First-principles data

| compound | case | functional | remark | result |
|---|---|---|---|---|
| a free-standing (100) film of 6 cation layers cut from polar orthorhombic (Pca21) Hf0.5Zr0.5O2 | polar axis c, Hf and Zr in alternate planes, 1×2 cell, bare, doped with 1 Ge for Hf per 51 Å² cell, dopants in the outermost cation layer at the face with the lower vacuum level before doping | one-shot HSE06 on r2SCAN+rVV10 orbitals and geometries | not checked against measurements; the doped film is only metastable | E_sol (from rutile GeO2, releasing m-HfO2) -0.595 eV per Ge |
| slab model of the orthorhombic Pca21 ZrO2 (100) surface (free-standing, 6 cation layers) | polar axis c, 1×2 cell, bare, doped with 1 Ge for Zr per 51 Å² cell, dopants in the middle layers | PBEsol on r2SCAN+rVV10 geometries | not checked against measurements; includes the doped film's leaving its phase | E_sol (from rutile GeO2, releasing m-ZrO2) -0.208 eV per Ge; magnitude of the change in the vacuum-level step ΔE_vac due to doping 0.01 eV |